Formula  Symmetry  Case  Method  Work function [eV]
(112)-oriented BaAg$_{2}$GaSn surface  No. 44  Ag-terminated, with Ag and BaSn beneath  DFT-r2SCAN  3.34
(001)-oriented Fe$_{3}$Co$_{4}$Ga surface  No. 123  terminated by 2 Co, with 2 Fe beneath  DFT-r2SCAN  4.06
(100)-oriented MgZr$_{2}$Ag surface  No. 99  terminated by half a layer of ZrAg, with MgZr beneath  DFT-r2SCAN  3.49
(0001)-oriented anti-CdI2-type dititanium monoxide surface  -  terminated by half a layer of O, with Ti beneath  DFT-r2SCAN  4.47
(111)-oriented ScMg$_{2}$Ag surface  No. 216  terminated by half a layer of Mg, with Mg and Ag beneath  DFT-r2SCAN  3.14
orthorhombic ErRh3Si2 (101)  #74  terminated by a half layer of Rh over 2 Si  DFT-r2SCAN  4.60
(001)-oriented Tb$_{3}$Tl$_{5}$ surface  No. 63  TbTl$_{3}$-terminated, with Tl beneath  DFT-r2SCAN  3.73
(100)-oriented Th6Mn23-type Zr$_{6}$Fe$_{23}$ surface  -  Zr$_{4}$Fe$_{3}$-terminated, with 4 Fe beneath  DFT-r2SCAN  3.67
(101)-oriented MgHfRhIn surface  No. 99  In-terminated, with Hf beneath  DFT-r2SCAN  4.23
(110)-oriented CaGe surface  No. 63  Ca-terminated, with Ge beneath  DFT-r2SCAN  2.08
(10$\bar{1}$0)-oriented Sc$_{2}$MgZn$_{3}$ surface  No. 164  MgZn-terminated, with ScZn beneath  DFT-r2SCAN  3.98
(10$\bar{1}$0)-oriented Ca$_{2}$PdGe$_{3}$ surface  No. 191  terminated by half a layer of Ca, with PdGe beneath  DFT-r2SCAN  2.52
(01$\bar{1}$2)-oriented Hf$_{5}$Al$_{2}$C$_{3}$ surface  No. 166  Al-terminated, with Hf, Hf, C and HfC beneath  DFT-r2SCAN  3.79
FeTa3S6  P6322  (10-10) surface, ending in half a plane of Ta2S4 over FeTa2S4  DFT-r2SCAN  4.41
Ta14AuS2  R-3  (10-11) surface, ending in half a plane of Au over Ta  DFT-r2SCAN  4.03
(11$\bar{2}$0)-oriented Y$_{6}$RhSb$_{2}$ surface  No. 189  terminated by 2 Y, with RhSb$_{2}$ beneath  r²SCAN+rVV10  3.05